beta-silicon nitride, complex formed by Si-site Ti and a N monovacancy (Ti_{Si}–V_{N}), charge 0, spin 1/2, on the N site with 3 Si at a mean 1.73 Å, about Cs symmetry, nucleus: Si with 3 N at 1.75 Å, 2.77 Å from the atom with the most spin by r2SCAN on HSE06 geometries → ∫(ρ↑ − ρ↓) dV over the atom's Voronoi cell 0.108 electrons
diamond cubic Si in Fd-3m, Ge on Si's site next to interstitial N, charge 0, spin 1/2, about Cs symmetry, nucleus: Ge with 4 Si at 2.41 to 2.49 Å, part of the defect, 3.98 Å from the atom with the most spin by DD-PBE0 on HSE06 geometries → ∫(ρ↑ − ρ↓) dV over the atom's Voronoi cell 0.002 electrons